DFT results

With HISS, we obtain for a Ge dangling bond (backed by two O and one Ge) with added F near the interface of GeO2 on Ge(001) (model 2) (1.2 Å into the amorphous GeO2 from interface 1) (remark: one site in one model; shallow levels aren't counted; a lower structure may be missing) a most stable charge state over the full Ge bandgap of 0.00 e.